DFT results

compound	symmetry	system	functional	remark	isotropic ¹⁷O hyperfine coupling a [MHz]	axial ¹⁷O hyperfine coupling b (A∥ = a + 2b) [MHz]
α-Al2O3	R-3c	C on Al's site next to Mg on Al's site, charge +2, spin 1, about C1 symmetry, nucleus: O with 3 Al at 1.86 to 2.06 Å, 2.75 Å from the atom with the most spin	r²SCAN on HSE06 geometries	in a test radical the isotropic part was over 25% off the all-electron value	-43.0	-52.8